DFT results

## γ-orthorhombic B, substitutional C (CB), 4g site at (0.15, 0.23, 0), under growth conditions most favorable to the defect
r²SCAN with HSE06 band edges results
remark: further charges may be stable
charge-state +1 formation energy (EF at the VB maximum): 0.61 eV
charge-state 0 formation energy (EF at the VB maximum): 2.78 eV